Computed values

WC run on MnAgAu2S4 (I-42m) (remark: doubtful: it includes the strain energy of another functional's geometry) finished: mixing enthalpy with respect to I-42m MnAg3S4 and I-42m MnAu3S4 = -13.33 meV/atom